Computed values

rock salt silver monobromide in Fm-3m, positive charge carriers (holes)
functional: r²SCAN+SOC
remark: The undoped crystal's own electrons and holes change the coefficient by 10 μV/K or more up to 10¹⁸ per cm³ at 900 K, and the second set's often at heavier doping and lower temperature too. Those values hang on the gap, and on giving electrons and holes the same relaxation time. r2SCAN usually makes a gap too narrow. HSE06 gives these bands a gap of 1.92 eV
highest power factor over relaxation time (300 K): 66 ×10¹⁰ W/(m K² s)
highest power factor over relaxation time (600 K): 150 ×10¹⁰ W/(m K² s)
highest power factor over relaxation time (900 K): 200 ×10¹⁰ W/(m K² s)